Within r2SCAN meta-GGA, tetragonal FeCo₃Al₄ in P4/mmm, #123 is found to have a slope of ln(magnetic moment) vs. ln(volume) of 2.91 and a B of 161 GPa.

Within r2SCAN+rVV10, AuAlTe2 in P-1 is found to have an average partial charge on gold by Bader partitioning of -0.52 e, an average partial charge on aluminum by Bader partitioning of 2.02 e and an average partial charge on tellurium by Bader partitioning of -0.75 e.

trigonal Tl₃Mg₂SnCl₉ in P3̄m1, #164 was studied in r2SCAN+rVV10, where its E above hull equals 54 meV per atom, its cohesive energy equals 3.32 eV atom⁻¹, its mass density equals 4.52 g/cm³ and its formation enthalpy with spin-orbit coupling equals -1.550 eV atom⁻¹.

Within r2SCAN meta-GGA, Sc3Se3S in I4132 is found to have a CIE 1976 lightness of 62, a CIE 1976 a* coordinate of -9, a CIELAB b* of -1 and a C* of 9.

monoclinic Fe₁₃Ga₉ in C2/m, #12 was studied in r2SCAN meta-GGA, where its d_NN(Fe–Ga) equals 2.43 angstrom and its NN Fe–Fe separation equals 2.50 angstrom.

triclinic C₁₆H₁₄N₂O₃S in P1̄, #2 was studied in r2SCAN+rVV10 shifted to the HSE06 gap, where its long-wavelength refractive index equals 1.84, its high-frequency dielectric constant ε_∞ equals 3.39, its 589 nm refractive index equals 1.91, its Δn(λ → ∞) equals 0.480, its birefringence at a wavelength of 589 nm equals 0.574 and its Abbe's number equals 15.

Within r2SCAN meta-GGA, monoclinic Ag₅As in Cm, #8 is found to have an average Bader volume of Ag of 17.3 Å^3 and an average Bader volume of As of 19.4 Å^3.

Within r2SCAN+rVV10, triclinic C₁₂H₁₃Br₂N₃Pd in P1̄, #2 is found to have a number of electrons in occupied 2p states per C atom of 2.7, a band center ε_2p − E_VBM of occupied C states of -5.07 eV, a number of electrons in occupied 4p states per Br atom of 5.5 and a band center ε_4p − E_VBM of occupied Br states of -1.26 eV.

monoclinic PuV₃O₉ in C2/c, #15 was studied in r2SCAN+U, where its Pu spin moment magnitude (with SOC) equals 4.12 μB and its total spin moment (SOC included) equals 4.84 μB per formula unit.

Within r2SCAN+U, Cs2RbWF6 in Fm-3m is found to have a V/N of 21 Å³/atom.

Within r2SCAN meta-GGA, tetragonal W₂Rh in I4/mmm, #139 is found to have a g(E_F) of 0.35 per eV per atom.

Within r2SCAN meta-GGA, tetragonal Y₅Pd₄Pt in P4/mmm, #123 is found to have a ħω_p (intraband, unscreened) of 6.20 eV, an unscreened plasma energy (minimum over polarisation directions) of 5.95 eV, a lowest plasmon energy of 11.11 eV, a Q_LSP (−ε′/ε″) at 633 nm of 0.68, a percentage of solar radiation absorbed by an opaque slab of 39 % and a light transmittance τ_v of a 10 nm layer of 48 %.

Within r2SCAN+U, trigonal CsRbNpBr₆ in P3̄1c, #163 is found to have an E_f of -1.8 eV atom⁻¹.

orthorhombic LuScO₃ in Pnma, #62 was studied in r2SCAN meta-GGA, where its B/G ratio equals 2.05, its v_l equals 6.33 km s⁻¹, its shear-wave speed c_s equals 3.44 km s⁻¹, its average elastic wave velocity v_m equals 3.84 km s⁻¹, its Debye temperature equals 501 K and its κ_min equals 1.4 W/mK.

Within r2SCAN+rVV10, CaGa2Se4 in I422 is found to have a calcium electric field gradient (V_zz) of 0.50 ×10²¹ V/m², a quadrupole asymmetry parameter for calcium of 0.00, a Ca quadrupolar coupling constant C_Q (absolute value) of 0.495 MHz, a position of the highest-frequency peak in the calcium NQR spectrum of 0.106 MHz, a gallium electric field gradient (V_zz) of 1.41 ×10²¹ V/m² and a quadrupole asymmetry parameter for gallium of 0.69.

Within r2SCAN meta-GGA, tetragonal Fe₂Al₃ in I4/mmm, #139 is found to have a CIE 1976 lightness of 72, a CIE 1976 a* coordinate of -2, a CIELAB b* of 4 and a C* of 4.

NaPbYF6 in P42nm was studied in r2SCAN meta-GGA, where its sodium electric field gradient (V_zz) equals 0.69 ×10²¹ V/m², its quadrupole asymmetry parameter for sodium equals 0.63, its Na quadrupolar coupling constant C_Q (absolute value) equals 1.73 MHz, its position of the highest-frequency peak in the sodium NQR spectrum equals 0.919 MHz, its lead electric field gradient (V_zz) equals 11.4 ×10²¹ V/m² and its quadrupole asymmetry parameter for lead equals 0.04.

Within r2SCAN meta-GGA, rhombohedral Ta₂V₃Fe in R3̄m, #166 is found to have a shear modulus of 93.2 GPa, a modulus of elasticity of 243 GPa, a ν of 0.30, a mass density of 10.9 g/cm³, a B of 208 GPa and a universal anisotropy of 0.05.

triclinic C₂₂H₃₈N₂O₆S₂ in P1̄, #2 was studied in r2SCAN + spin-orbit coupling, where its spin splitting ΔE_VB equals 0.00 meV, its k-linear spin-splitting coefficient of the valence band equals 0.00 eV Å, its conduction-electron spin splitting equals 0.00 meV and its conduction band spin splitting parameter α_c equals 0.00 eV Å.

orthorhombic Al₅O₆(BO₃) in Cmc2₁, #36 was studied in r2SCAN meta-GGA, where its d_NN(B–O) equals 1.36 angstrom and its d_NN(Al–O) equals 1.73 angstrom.

trigonal RbCaNpCl₆ in P3̄1c, #163 was studied in r2SCAN+rVV10, where its splitting between the top valence band and the next same-spin band equals 0.00 eV and its energy separation between the spin-up and spin-down valence-band maxima equals 2.99 eV.

Cu3Au-type Mn₃Ge was studied in r2SCAN meta-GGA, where its Ge quadrupolar coupling constant C_Q (absolute value) equals 3.13 MHz and its position of the highest-frequency peak in the germanium NQR spectrum equals 0.522 MHz.

cubic ScCuZn₂ in Fm3̄m, #225 was studied in r2SCAN meta-GGA, where its intensity reflection coefficient at 450 nm equals 37 %, its intensity reflection coefficient at 550 nm equals 45 %, its intensity reflection coefficient at 633 nm equals 58 % and its intensity reflection coefficient at 650 nm equals 58 %.

orthorhombic CsHgPuS₃ in Cmcm, #63 was studied in r2SCAN+rVV10, where its average partial charge on cesium by Bader partitioning equals 0.83 e, its average partial charge on mercury by Bader partitioning equals 0.39 e, its average partial charge on plutonium by Bader partitioning equals 1.81 e and its average partial charge on sulfur by Bader partitioning equals -1.01 e.